B_i in an a-HfO2 stack between TiN(001) electrodes with 5.2 O/nm² in excess (2.4 Å from the electrode's outer plane at interface 1, 8.6×10¹³ per cm²) was studied in GGA-PBEsol (remark: one site in one model; includes a wider rearrangement of the stack; another form of the defect shifts it differently; only its sign was checked against measurements), where its shift of the electron barrier (positive if the effective work function rises) equals -0.03 eV.